Simulation summary

When a neutral Ba vacancy defect in Ba3 C1 (P-31m) (Ba-rich limit, 24-atom supercell) is calculated with PET-MAD-S 1.6 (machine-learned potential), the formation energy is 1.4 eV.

When a neutral Pt vacancy (next to 8 Pt and 4 Rh) in Pt5Rh3 (I4/mmm) (32-atom cell, Pt-rich) is calculated with DFT (PBEsol), the formation energy is 1.2 eV.

We ran DFT (PBE) on a neutral native N interstitial in WC-type niobium(III) nitride (Nb-rich limit, 36-atom supercell) and found that its formation energy is 6.3 eV.

When a neutral Al vacancy in Sc2InAl2N5 (R-3m) (40-atom cell, from the pure elements) is calculated with DFT (PBE) (remark: doubtful: it includes the strain energy of another functional's geometry), the formation energy is 7.3 eV.